First-principles data

According to PBEsol, HfO2: monoclinic HfO2 with 1 Ag, 1 F and 1 H added, in charge state +2, structure c6c303 has an energy from the start of -1.22 eV.
At the PBEsol level, Si: the Si(001) surface with 1 C, 1 O and 1 H added, structure 023602 shows an energy from the start of 0.05 eV.
According to r2SCAN, TiN: the TiN(001) surface with 1 Cl and 2 O added, and 1 N removed, structure 1024c0 has an energy from the start of -0.28 eV.